{"compound": "hexagonal C (0001)/rhombohedral NaBiO3 (0001)", "method": "r2SCAN+rVV10", "remark": "this method failed a lab check: work of separation", "work of separation [J/m²]": 0.326}
{"compound": "CsCl-type NdHg (110)/tetragonal LaOCl (001)", "method": "r2SCAN+rVV10", "remark": "this method failed a lab check: work of separation", "work of separation [J/m²]": 0.505}
{"compound": "body-centered tetragonal In (101)/tetragonal MnAl (001)", "method": "r2SCAN+rVV10", "work of separation [J/m²]": 2.27, "shortest interfacial contact distance [Å]": 2.75, "Φ(In) − Φ(MnAl) [eV]": 0.138}
{"compound": "Fm-3m Cs2TeCl6(100) on I-42m Zr3GeO8(001)", "method": "r2SCAN+rVV10", "work of separation [J/m²]": 0.278, "shortest interfacial contact distance [Å]": 2.96, "potential step due to the interface dipole [eV]": -1.72}
{"compound": "monoclinic Sr2Ru3O10 (100)/α-W (110)", "method": "r2SCAN+rVV10", "work of separation [J/m²]": 3.31, "shortest interfacial contact distance [Å]": 1.85, "Φ(Sr2Ru3O10) − Φ(W) [eV]": -0.887}
{"compound": "tetragonal Nb4N5 (100)/orthorhombic Ag3PS4 (100)", "method": "r2SCAN+rVV10", "remark": "this method failed a lab check: work of separation", "work of separation [J/m²]": 1.39}
{"compound": "P-4m2 Ga2AsP(001) [zincblende (100)] on R-3m CdCN2(01-12)", "method": "r2SCAN+rVV10", "work of separation [J/m²]": 0.789, "shortest interfacial contact distance [Å]": 2.04, "potential step due to the interface dipole [eV]": 0.696}
{"compound": "β′-TaRu (111)/trigonal Ti3O (0001)", "method": "r2SCAN+rVV10", "work of separation [J/m²]": 5.07, "shortest interfacial contact distance [Å]": 2.42, "Φ(TaRu) − Φ(Ti3O) [eV]": 0.000672}
{"compound": "Fm-3m Pt(111) on P4/mbm Nb3Si2(100), fit 3", "method": "r2SCAN+rVV10", "work of separation [J/m²]": 5.21, "shortest interfacial contact distance [Å]": 2.33, "Φ(Pt) − Φ(Nb3Si2) [eV]": 2.40}
{"compound": "bcc V (100)/orthorhombic HfSi2 (010), coincidence cell 3", "method": "r2SCAN+rVV10", "work of separation [J/m²]": 4.64, "shortest interfacial contact distance [Å]": 2.40, "Φ(V) − Φ(HfSi2) [eV]": -1.28}
{"compound": "hexagonal WSe2 (0001)/PuBr3-type DyCl3 (001), coincidence cell 3", "method": "r2SCAN+rVV10", "work of separation [J/m²]": 0.202, "shortest interfacial contact distance [Å]": 3.56, "potential step due to the interface dipole [eV]": 0.0107}
{"compound": "orthorhombic Ag3Sn (001)/face-centered cubic Ag (100), coincidence cell 3", "method": "r2SCAN+rVV10", "work of separation [J/m²]": 1.87, "shortest interfacial contact distance [Å]": 2.76, "Φ(Ag3Sn) − Φ(Ag) [eV]": 0.150}
{"compound": "Cr (110) on top of rock salt-type NbN (001)", "method": "r2SCAN+rVV10", "work of separation [J/m²]": 2.87, "W_adh (upper limit 2 × metal surface energy) [J/m²]": 2.87, "θc [deg]": 94.8, "interface spacing [Å]": 1.57}
{"compound": "L12 VIr3 (111)/orthorhombic BaSi2O5 (100)", "method": "r2SCAN+rVV10", "remark": "this method failed a lab check: work of separation", "work of separation [J/m²]": 0.387}
{"compound": "cubic ZnS (110)/cubic FeSi (110)", "method": "r2SCAN+rVV10", "work of separation [J/m²]": 1.24, "shortest interfacial contact distance [Å]": 2.12, "potential step due to the interface dipole [eV]": -0.399}
{"compound": "tetragonal SnO2 (100)/cubic SnTe (100)", "method": "r2SCAN+rVV10", "work of separation [J/m²]": 0.553, "shortest interfacial contact distance [Å]": 2.23, "potential step due to the interface dipole [eV]": 1.35}